Q: What does LC-ωPBE give for a germanium-on-niobium substitution (Ge$_\text{Nb}$) in orthorhombic NbKO$_3$ (site fraction 1/8) (remark: doubtful)?
A: The net magnetic moment of the simulation cell (spin only) is 1 Bohr magnetons.

Q: What does HSE give for a neutral B interstitial in Pt5B2 (P-1) (28-atom cell, B-rich) (remark: doubtful: it includes the strain energy of another functional's geometry)?
A: The E$_{form}$ is -0.01 eV.

Task: estimate the SOGGA result for the (100) face of ruthenium aluminum phosphide (Ru$_2$AlP) (Cmcm, No. 63) (d$_{slab}$ = 4.6 Å).
Answer: work function Φ 4.37 eV

Q: What does HSE give for Se substituting for Br in PdBr2 (P42/mnm) (12.5% Se)?
A: The density of states within about 0.4 eV of the Fermi energy is 0.316 states/eV per atom.

Q: What does r²SCAN give for a neutral cobalt vacancy (V$_\text{Co}$) (4-fold site) in lanthanum cobalt platinum arsenide (La$_2$Co$_3$PtAs$_4$) (P$\bar{4}$m2, No. 115) (simulation box of 30 atoms)?
A: The density of states within about 0.4 eV of the Fermi energy is 0.427 states/eV per atom, the spin polarisation of the electronic states near the Fermi level is 0.25 %, the net magnetic moment of the simulation cell (spin only) is 2.699 Bohr magnetons and the maximum local spin moment is 1.542 Bohr magnetons.

Task: estimate the r²SCAN result for a neutral molybdenum vacancy (V$_\text{Mo}$) in Hf-Mo-Fe compound Hf$_2$MoFe$_3$ (R$\bar{3}$m, No. 166) (simulation box of 24 atoms) (remark: not the ground state).
Answer: average outward relaxation of the first-neighbor shell around the defect -0.071 angstrom and largest displacement magnitude among host-lattice atoms 0.071 angstrom

Q: What does HSE give for the (110) surface of Y5PtAu4 (P4/mmm) (10.0 Å film)?
A: The work function Φ is 3.27 eV.

Q: What does PET-OMat-S (machine-learned potential) give for the (010) surface of SrAgCrTe3 (P21/m) (4.2 Å film)?
A: The specific surface energy is 0.27 J m-2.

Task: estimate the r2SCAN+SOC result for the (100) surface of Hf2TaMoSi2 (Pmn21) (3.5 Å film).
Answer: work function Φ 3.83 eV

Q: What does r2SCAN+rVV10 give for the (001) face of sodium chromium fluoride (NaCrF$_6$) (Fm$\bar{3}$m, No. 225) (d$_{slab}$ = 8.1 Å)?
A: The E$_{vac}$ − E$_{CBM}$ is 7.61 eV.

Task: estimate the PET-OMat-S (machine-learned potential) result for the Mo-W-Pd-Pt compound Mo$_2$W$_2$PdPt$_7$ (Pmm2, No. 25).
Answer: ΔH$_f$ -0.33 eV/atom

Q: What does PET-OMAD-S+D3(BJ) (machine-learned potential) give for Ga$_3$InTe$_2$S$_2$ (Cm, No. 8)?
A: The volume is 24.8 Å3/atom.

Q: What does GGA-PBEsol give for a strontium-on-lanthanum substitution (Sr$_\text{La}$) in lanthanum gold silicide (LaAuSi) (P$\bar{6}$m2, No. 187) (site fraction 1/8)?
A: The density of states within about 0.4 eV of the Fermi energy is 0.662 states/eV per atom.

Task: estimate the GGA-PBEsol result for the (110) face of Sc$_5$GeS$_4$ (I4/m, No. 87) (d$_{slab}$ = 11.7 Å).
Answer: specific surface energy 0.98 J m-2

Q: What does GGA-PBEsol give for Na$_8$SbSe$_7$ (Cm, No. 8) (middle pair) (remark: doubtful)?
A: The pair binding energy (negative = bound) is -0.826 eV.

Task: estimate the MACE-MPA-0 (machine-learned potential) result for yttrium copper phosphide (YCuP) (I4$_1$md, No. 109).
Answer: frequency of the lowest Γ-point optical mode (negative values denote imaginary frequencies) 100.2 cm^-1

Q: What does PET-MAD-S 1.6 (machine-learned potential) give for platinum boride (Pt$_2$B) (Fddd, No. 70)?
A: The ΔH$_f$ is -0.27 eV/atom.

Task: estimate the LDA result for a substitutional lead impurity (Pb$_\text{Si}$) in Si-III (site fraction 1/64) (remark: doubtful: it includes the strain energy of another functional's geometry).
Answer: substitution energy E$_{sub}$ 1.30 eV

Task: estimate the r²SCAN result for the (010) face of ordered In$_{0.8}$Al$_{0.2}$N (Cm, No. 8) (d$_{slab}$ = 3.4 Å).
Answer: specific surface energy 1.33 J m-2

Task: estimate the r2SCAN+rVV10 result for a neutral palladium vacancy (V$_\text{Pd}$) (site 2 of 5) in W-Pd-In compound WPd$_{12}$In$_3$ (P4/mmm, No. 123) (simulation box of 32 atoms).
Answer: density of states within about 0.4 eV of the Fermi energy 0.446 states/eV per atom

Q: What does GGA-PBEsol give for the (100) face of La-Pd-Ag compound LaPd$_5$Ag$_2$ (I4/mmm, No. 139) (d$_{slab}$ = 6.2 Å)?
A: The density of states within about 0.2 eV of the Fermi energy is 0.449 states/eV per atom.

Task: estimate the r2SCAN+D4+SOC result for Rb3K2CuAs2 (R-3m).
Answer: electron effective mass 0.23 m_e

Q: What does LAK give for the neutral tin self-interstitial (Sn$_\text{i}$) in Sn$_2$Pb$_4$S$_3$Te$_3$ (P3m1, No. 156) (simulation box of 48 atoms)?
A: The calculated gap between the highest occupied and lowest unoccupied levels is 0.000 eV.

Q: What does r²SCAN give for the Zr-Sc-Fe-Co compound Zr$_3$Sc$_5$Fe$_2$Co$_6$ (C2, No. 5)?
A: The mean separation ⟨d⟩ between scandium and its 8 closest neighbors is 2.737 angstrom and the mean separation ⟨d⟩ between zirconium and its 8 closest neighbors is 2.725 angstrom.